Within DFT-r2SCAN, LaNi3CuZn in #10 is found to have a La 5d PDOS per atom integrated over occupied states of 2.6, a centre of gravity of the occupied La 5d states with respect to the Fermi energy of -2.88 eV, a La 4f PDOS per atom integrated over occupied states of 0.2, a centre of gravity of the occupied La 4f states with respect to the Fermi energy of -1.92 eV, a Ni 3d PDOS per atom integrated over occupied states of 8.9 and a centre of gravity of the occupied Ni 3d states with respect to the Fermi energy of -1.75 eV.